DFT results

## C (Fd-3m), interstitial N, neutral, 1 unpaired electron
PBEsol (partly with r2SCAN force constants) + T-matrix results
remark: not checked against measurements; leaves out scattering by the defect's spin or reorientation; from a small supercell, whose images affect the defect strongly
lowest phonon scattering resonance frequency (sharp or broad) from phase-shift analysis: 10 THz